rev-vdW-DF2 predicts that the band of the Si-O stretch of OH bonded to Si and Zr (one mode per cell) at the reacting site after the step Zr-O-H* + HfCl4 → Zr-O-HfCl3* + HCl (earlier: ZrCl4 binds at O-H and loses Cl as HCl, then H2O replaces the grafted group's Cl with OH, releasing HCl (three times)) on Q³ α-cristobalite SiO2(101) surface (4.9 SiOH nm⁻²) (1.6 nm² supercell) (remark: not checked against measurements; the product may have lower forms; less sure, as it couples to atoms that were held) has an IR intensity per cell with the field normal to the surface of 9.0 km/mol.

RPBE gives In diffusion along the symmetric tilt grain boundary of hcp Ru with boundary plane (11-21) and tilt axis [1-100] (remark: the same calculation in r2SCAN missed its lab check) a solute segregation energy from the preferred site in bulk ruthenium (negative for binding) of -0.51 eV.

r2SCAN+rVV10 predicts that one CH4 molecule in non-crystalline GeSe2 (transition state with closest guest–host pair H···Se at 2.51 Å, in one cell's bottleneck centred 2.5 Å from the nearest atom of the glass without the guest) (remark: a learned potential made the glass) has a 7th highest harmonic frequency from the guest-only partial Hessian of 1320 cm⁻¹, a 8th highest harmonic frequency from the guest-only partial Hessian of 1310 cm⁻¹, a 9th highest harmonic frequency from the guest-only partial Hessian of 1300 cm⁻¹, a 10th highest harmonic frequency from the guest-only partial Hessian of 420 cm⁻¹, a 11th highest harmonic frequency from the guest-only partial Hessian of 300 cm⁻¹ and a 12th highest harmonic frequency from the guest-only partial Hessian of 280 cm⁻¹.

r²SCAN gives an N vacancy near the interface of HfO2 on GaN(0001) (0.9 Å into the GaN from interface 2, the N face, (000-1), of GaN against HfO2, at a site bonded to 3 Ga + 1 Hf, Fermi level at the VBM of GaN, against N2 molecules) (remark: one site in one model; not checked against measurements) an E_f (q = +1) of 1.50 eV, an E_f (q = 0) of 3.68 eV, an E_f (q = -1) of 5.76 eV, an E_f (q = -2) of 8.86 eV and an E_f (q = -3) of 11.66 eV.